First-principles data

At the HSE06 on r2SCAN geometries level, an O atom (bonded to 2 In and 2 Zn; 2.45 Å from the defect) at an O vacancy holding two H (charge +2; as one H on metal and a hydroxyl; the missing O was bonded to 2 In and 1 Zn; nearest metals In at 2.1 Å, Zn at 2.1 Å, In at 2.2 Å, Ga at 2.9 Å and Zn at 3.4 Å) in InGaZnO4 quenched into the amorphous state at 3 K ps⁻¹ (remark: such values missed their lab check; a learned potential made the glass) shows a ¹⁷O QCC (C_Q) of -4.32 MHz.
At the r²SCAN level, interstitial F next to interstitial O in diamond-cubic Ge [Fd-3m] (in its lowest form at each charge) shows a V_rel (q = +1, EF = VBM) of 25.8 Å³, a ΔV_rel (q = +1, EF = EC) of 33.2 Å³, a lower bound over defect orientations of the formation energy change per unit tensile biaxial strain in the (001) plane, charge +1, Fermi level at VBM of -155 meV/%, a maximum dE_f/dε over defect orientations for biaxial tensile strain in the (001) plane, q = +1, EF at the VBM of -142 meV/%, a strain sensitivity of the defect formation energy under [110] uniaxial tensile stress, signed minimum over orientations (q = +1, Fermi level at VBM) of -108 meV/% and a maximum strain derivative of the defect formation energy over orientations, uniaxial tension along [110], charge state +1, Fermi level at the VBM of -32 meV/%.
At the GGA-PBEsol level, polar orthorhombic (Pca21) HfO2 with Ga on 18.8% of the cation sites and compensating vacancies on 4.69% of the O sites (stress-free, one quasi-random Hf26Ga6O61 cell) (remark: not checked against measurements) shows an average high-frequency dielectric constant ε∞ of 4.96.
According to HSE, Ti-doped m-Hf0.5Zr0.5O2 (P21/c), 6.25 cat% Ti (fully relaxed, single Hf15Zr15Ti2O64 SQS) (remark: not checked against measurements) has a calculated E_gap (counting any defect levels) of 4.72 eV.
According to optB88-vdW//r2SCAN+rVV10, the reaction NH2* + iPrOH → OiPr* + NH3 (iPrOH = isopropanol) on amorphous Si3N4 surface with 4.3 NH2 nm⁻² and 4.3 NH nm⁻² (1.16 nm² surface unit cell) (remark: not checked against measurements; its edge-sharing tetrahedra may be unusually reactive; one patch of a glass that a learned potential made; the slab has a lower form) has a reaction energy with the products still adsorbed, referenced to the separated reactants of -1.32 eV, a net reaction energy with reactants and products at infinite separation of -0.79 eV and an energy cost of desorbing the volatile by-product of 0.53 eV.
According to r²SCAN, interstitial H in Ti2AlN [P63/mmc] (another low site, H next to 3 Al and 2 Ti, 1.72 Å from the nearest ideal Al site) (remark: rough, from a coarse k-mesh) has a trace of the relaxation volume tensor of 0.2 Å³.
At the rev-vdW-DF2 level, the elementary step Al(Me-AMD)Cl* → Al(Me-AMD)* + Cl* over the Al–Ir-terminated (110) surface of IrAl (Me-amd: N,N'-dimethylacetamidinate) shows an Al-Cl separation at the saddle point for the dissociating bond of 2.69 Å, an absolute value of the transition-state imaginary frequency, frozen slab of 95 cm⁻¹, a net Bader charge of the adsorbate at the transition state of 0.57 e and a zero-point vibrational energy correction to the forward reaction barrier of -0.06 eV.
According to r2SCAN ΔSCF on r2SCAN+rVV10 geometries, a W atom (in F5W; bonded to 5 F, and to 2 W of the surface) of the adsorbed product of the step WF6 → WF5* + F* on bare W(110) (coverage 0.88 per nm²) (remark: not checked against measurements; the product may have lower forms; less sure for a transition metal in a compound) has an EB(W 4f7/2) + Φ(adsorbate-free surface) − EB(W 4f7/2 of W bonded to 6 F in gas-phase WF6) of -8.16 eV, an initial-state W 4f7/2 binding energy shift (vs. W bound to 6 F in gaseous WF6, work function of the adsorbate-free surface added) of -3.61 eV and a final-state (FS) term of the W 4f7/2 CLS (ref. W bound to 6 F in WF6 gas, adsorbate-free surface WF added) of -4.55 eV.
At the r²SCAN level, an O atom (bonded to 3 In; 2.97 Å from the defect) at an O vacancy holding one H (charge +1; as H on metal; the missing O was bonded to 1 In, 2 Ga and 1 Zn; nearest metals Ga at 1.8 Å, Ga at 2.1 Å, In at 2.2 Å, Zn at 2.4 Å and Zn at 3.6 Å) in amorphous In-Ga-Zn-O (In:Ga:Zn = 1:2:1) (remark: not checked against measurements; a learned potential made the glass; without the cell's charged background, about 0.2 eV higher per unit of positive charge; with the core hole its sign may differ) shows an initial-state contribution to the O 1s binding energy shift from the average over O atoms in the defect-free film of -0.25 eV and a ΔEB(O 1s, initial state) with respect to the same site in the defect-free cell of -0.11 eV.
According to r2SCAN molecular dynamics, the O PKA in silicon(IV) oxide (SiO2) (α-quartz structure, PKA coordinated by 2 Si, 180-atom supercell, T = 0 K, recoil direction ~3° from [11-20] and 22° from the direction to a bonded neighbor, impact parameter 0.3 Å to the O atom 4.9 Å ahead, single trajectory at a PKA energy of 39.1 eV) has a recoil atom kinetic energy after 27.45 fs of 6.88 eV, a recoil atom kinetic energy after 41.8 fs of 2.89 eV, a recoil atom kinetic energy after 63.34 fs of 0.21 eV, a recoil atom kinetic energy after 93.04 fs of 0.37 eV, a recoil atom kinetic energy after 138.47 fs of 0.05 eV and a recoil atom kinetic energy after 207.78 fs of 0.11 eV.
According to r2SCAN+rVV10//rev-vdW-DF2, BH2F(a) → BH2(a) + F(a) on the Mo(110) facet (remark: not checked against measurements) has a reaction energy with each species adsorbed separately of -0.41 eV.
According to r2SCAN ΔSCF, substitutional S in elemental silicon (Si) (charge +2, atom: S with 4 Si at 2.43 Å, part of the defect) (remark: such values missed their lab check, which had only other elements; one k-point can split like atoms by about 0.3 eV; less sure, as charge may have moved towards the hole) has a S 2p core-level shift with respect to S_Si in the 0 charge state of 1.43 eV and a core-hole screening contribution to the S 2p binding-energy shift with respect to substitutional S_Si with charge 0 of 0.12 eV.